r2SCAN+rVV10 run on 1T-TaSe2 (remark: without LO-TO splitting) finished: highest Γ-point phonon frequency = 267 cm⁻¹
PBEsol run on InGaMgO4 (R3m, No. 160) (remark: without LO-TO splitting) finished: highest Γ-point phonon frequency = 646 cm⁻¹